With DFT-r2SCAN, we obtain for AgTa2F11 [Ibam, orthorhombic] a ΔE_f of -3.15 eV/atom.

With DFT-r2SCAN, we obtain for Mn3Am2Sb4S12 [C2/m] a ΔE_f of -0.93 eV/atom.

With r2SCAN+rVV10, we obtain for C7H11ClN2OS [C2, monoclinic] a ΔE_f of -0.22 eV/atom.

With DFT-r2SCAN, we obtain for NiGeAs4 [P21/c] a ΔE_f of -0.07 eV/atom.

With r2SCAN+rVV10, we obtain for Y6ScTe8 [Fm-3m, cubic] a ΔE_f of -1.59 eV/atom.

Calculations on Y14ScMg [Amm2] with DFT-r2SCAN yield a ΔE_f of 0.05 eV/atom.

Calculations on CrRh2Pt [P4/mmm] with DFT-r2SCAN yield a ΔE_f of -0.24 eV/atom.

Calculations on CeAl2CmO6 [Imm2, orthorhombic] with r2SCAN+U yield a ΔE_f of -3.62 eV/atom.